When In3La (Pm-3m) is measured, the formation enthalpy is -49.94 kcal/mol (AuCu3 type, 298 K, DTA). When In3La (Pm-3m) is calculated with PBE+D3(BJ) (remark: doubtful: it includes the strain energy of another functional's geometry), the E_form is -0.51 eV atom⁻¹.
We ran DFT-LDA on B2 CuZr (+1.5% biaxial strain in the (111) plane) (remark: without LO-TO splitting) and found that its highest phonon wavenumber at q = 0 (without LO–TO splitting) is 173 cm-1.
When Fe3Li3Se4 (Cm) is calculated with GGA-PBEsol, the shortest Fe–neighbor distance in the first coordination shell is 2.365 Å and the longest Fe–neighbour distance in the first coordination sphere is 2.421 Å.
When AlInO3 (No. 194) is calculated with DFT-LDA, the E_form is -2.62 eV atom⁻¹.
When a 2D sheet of ordered Sb2Se1.5S1.5 is calculated with GGA-PBE, the computed minimum vertical band gap is 1.215 eV.
When Cs2S (P63/mmc) is calculated with GGA-PBEsol, the computed minimum vertical band gap is 2.330 eV.
When BaPbZr2O6 (Pmm2) is calculated with vdW-DF, the mean atomic volume is 15.6 Å³/atom.
In the lab, PbS (Fm-3m) shows a Poisson's ratio of 0.27 (cubic, polycrystal, 293 K), a longitudinal speed of sound of 3450 m/s (300 K, ultrasonic pulse-echo), a transverse speed of sound of 1910 m/s (NaCl type) and a Debye temperature of 227 K (200 K, calorimetric). When galena (PbS) (Fm-3m) (started as rocksalt) is calculated with GGA-PBEsol, the Poisson's ratio νH in the Hill approximation is 0.268, the speed of sound (longitudinal, polycrystalline) is 3.683 km/s, the polycrystalline transverse sound velocity is 2.075 km/s and the θD from the mean sound velocity is 232.8 K.